Computed values

## beta-silicon nitride, Sn substitutional on Si (Sn_Si)
hybrid DFT (HSE06) results
remark: a further charge may be stable
most positive stable charge: 0.00 e
q_min (lowest stable charge state): -2 e

## wurtzite zinc oxide (P63mc, no. 186), As substitutional on O (As_O)
r2SCAN with HSE06 band edges results
remark: a further charge may be stable; this method missed its lab check
most positive stable charge: 3 e
q_min (lowest stable charge state): -1 e

## zinc-blende cadmium sulfide (F-43m, no. 216), interstitial H atom (H_i)
DD-RSH-CAM results
remark: this method missed its lab check
most positive stable charge: 1 e
q_min (lowest stable charge state): -1 e

## m-zirconia, interstitial Zn atom (Zn_i)
r2SCAN with HSE06 band edges results
remark: a further charge may be stable; a lower state may be missing
most positive stable charge: 2 e
q_min (lowest stable charge state): 0.00 e

## alpha-tellurium dioxide (P41212, no. 92), S substitutional on O (S_O)
hybrid DFT (HSE06) results
remark: a further charge may be stable
most positive stable charge: 4 e
q_min (lowest stable charge state): -2 e

## cubic strontium titanate (Pm-3m, no. 221), Ga substitutional on Sr (Ga_Sr)
DD-RSH-CAM results
remark: this method missed its lab check
most positive stable charge: 1 e
q_min (lowest stable charge state): -1 e

## rutile (titanium dioxide), Be substitutional on Ti (Be_Ti)
hybrid DFT (HSE06) results
remark: a further charge may be stable
most positive stable charge: 2 e
q_min (lowest stable charge state): -2 e

## B-Nb2O5 (C2/c), Ti on Nb's site
DD-RSH-CAM results
remark: this method missed its lab check
most positive stable charge: 3 e
q_min (lowest stable charge state): -1 e

## zircon-type ZrSiO4, Cl substitutional on O (Cl_O)
hybrid DFT (HSE06) results
remark: this method missed its lab check
most positive stable charge: 1 e
q_min (lowest stable charge state): -1 e

## diamond (carbon), substitutional La (La_C)
hybrid DFT (HSE06) results
remark: a charge may not be stable; not checked against measurements
most positive stable charge: 2 e

## YAG (YAG) (Ia-3d, no. 230), W substitutional on Y (W_Y)
DD-RSH-CAM results
most positive stable charge: 3 e

## zinc-blende BP (F-43m), O on P's site
DD-RSH-CAM results
remark: this method missed its lab check
most positive stable charge: 1 e
q_min (lowest stable charge state): -1 e

## zinc-blende indium arsenide, Ru substitutional on In (Ru_In)
DD-RSH-CAM results
remark: a lower state may be missing; this method missed its lab check
most positive stable charge: 1 e
q_min (lowest stable charge state): 0.00 e

## alpha-arsenic telluride (C2/m, no. 12), I substitutional on Te (I_Te), on the 4i site with 3 As neighbours at a mean 2.82 Å
hybrid DFT (HSE06) results
remark: a lower state may be missing; this method missed its lab check
most positive stable charge: 1 e
q_min (lowest stable charge state): -1 e

## cubic scandium oxide, Cu substitutional on Sc (Cu_Sc), on the 8a site with 6 O neighbours at a mean 2.12 Å
DD-RSH-CAM results
remark: a further charge may be stable; this method missed its lab check
most positive stable charge: 2 e
q_min (lowest stable charge state): -2 e

## monoclinic arsenic triselenide (As2Se3) (C2/m, no. 12), C substitutional on As (C_As), on the 4i site with 3 Se neighbours at a mean 2.47 Å
r2SCAN+rVV10 with HSE06 band edges results
remark: this method missed its lab check
most positive stable charge: 1 e
q_min (lowest stable charge state): -1 e